| Formula | Case | Functional | Remark | Bond length Si-Cl [Å] | Shortest bond length Si-Si [Å] | Longest bond length Si-Si [Å] | Bond length Si-O (to the adsorbate) [Å] |
|---|---|---|---|---|---|---|---|
| Si(100)-(2×1), with one Cl on each dimer atom | surface Si atom (bonded to Cl and 2 Si, and to O of the adsorbate; 1.9 Å below the adsorbate-free surface's top heavy atom) beside reacted EtCOOH (inserted into a surface Si-Si bond), coverage 0.85 per nm² | r2SCAN+rVV10 | other products may be lower | 2.04 | 2.32 | 2.36 | 1.65 |